First-principles data

1. ordered K0.75Na0.25NbO3 (Im-3m): DD-PBE0 calculated band-gap energy 2.82 eV